First-principles data

formula & symmetry & case & method & remark & result \\
\hline
CoPd & #166 & (0001)-oriented surface, thickness t = 8.4 Å & HSE & doubtful: the cells may be in different spin or electronic states, so their differences needn't come from the stated change & density of electronic states g(E) within roughly 0.2 eV on either side of the Fermi level 0.240 states/eV per atom; spin polarization P close to the Fermi level -10.90 %; maximum local spin moment 2.276 μ_B \\
Ti3Nb & Amm2 & (010) surface, 9.5 Å film & MS-PBEl & - & density of electronic states g(E) within roughly 0.2 eV on either side of the Fermi level 1.332 states/eV per atom \\
GaGe$_{2}$Bi & #122 & - & TM & - & density of electronic states g(E) within roughly 0.2 eV on either side of the Fermi level 0.099 states/eV per atom \\
SrAu$_{2}$Al$_{2}$ & - & film, in (100) orientation,, approximately 9 Å thick, indexed in the ordered unit cell, with Ge on the outermost Al sites & HISS+SOC & doubtful & density of electronic states g(E) within roughly 0.2 eV on either side of the Fermi level 0.407 states/eV per atom \\
W$_{4}$Mo$_{4}$Cr & #69 & (010)-oriented surface, thickness t = 14.0 Å & vdW-DF-C09 & - & density of electronic states g(E) within roughly 0.2 eV on either side of the Fermi level 0.708 states/eV per atom \\
CaMgNi$_{2}$In$_{4}$ & #38 & (010)-oriented surface, thickness t = 8.4 Å & N12 & - & density of electronic states g(E) within roughly 0.2 eV on either side of the Fermi level 0.580 states/eV per atom \\
L12 VRh$_{3}$ & - & (111)-oriented surface, thickness t = 4.3 Å & GGA-PBEsol & - & density of electronic states g(E) within roughly 0.2 eV on either side of the Fermi level 1.392 states/eV per atom \\
CuSn$_{4}$ & #125 & (101)-oriented surface, thickness t = 8.6 Å & N12 & doubtful & density of electronic states g(E) within roughly 0.2 eV on either side of the Fermi level 0.394 states/eV per atom \\
CaHg & - & film, in (110) orientation,, around 10 Å in thickness & r²SCAN & - & density of electronic states g(E) within roughly 0.2 eV on either side of the Fermi level 0.702 states/eV per atom \\
MgRhSb & #216 & (110)-oriented surface, thickness t = 13.1 Å & r²SCAN & - & density of electronic states g(E) within roughly 0.2 eV on either side of the Fermi level 0.563 states/eV per atom \\
Mg$_{3}$RuPd$_{2}$Sn$_{3}$ & #189 & - & r²SCAN & doubtful & density of electronic states g(E) within roughly 0.2 eV on either side of the Fermi level 0.451 states/eV per atom \\
LaYS2 & R-3m & (11-20) surface, 5.9 Å film & GGA-PBEsol & - & density of electronic states g(E) within roughly 0.2 eV on either side of the Fermi level 0.595 states/eV per atom \\
PtSi & - & film, in (101) orientation,, ≈8 Å thick, Pt → Ni substitution at the outermost Pt sites & GGA-PBEsol & - & density of electronic states g(E) within roughly 0.2 eV on either side of the Fermi level 0.317 states/eV per atom \\
LiMoOsAl & #216 & (110)-oriented surface, thickness t = 10.6 Å & vdW-DF-cx & - & density of electronic states g(E) within roughly 0.2 eV on either side of the Fermi level 0.636 states/eV per atom \\
LaIr$_{2}$PdAl$_{4}$ & #166 & - & GGA-PBEsol & - & density of electronic states g(E) within roughly 0.2 eV on either side of the Fermi level 0.401 states/eV per atom; Voigt–Reuss–Hill shear modulus 65.15 GPa; modulus of elasticity (Hill average) 165.5 GPa; C$_{11}$ 256.2 GPa; C$_{12}$ 94.57 GPa; C$_{13}$ 66.98 GPa \\
WSnS2Se2 & Cm & sheet, 2 layers & DFT-LDA & - & density of electronic states g(E) within roughly 0.2 eV on either side of the Fermi level 0.314 states/eV per atom \\